First-principles data

Formula & Space group & System & Functional & Theoretical smallest valence-to-conduction band gap at the same k-point [eV] \\
\hline
Mg₃SeTe₂ & Imm2, #44 & - & DFT (PBE) & 2.224 \\
Cd₂Zn₆SeS₅Te₂ & Cmm2, #35 & +2% biaxial (001) strain at constant perpendicular cell length & HSE06@PBE & 1.609 \\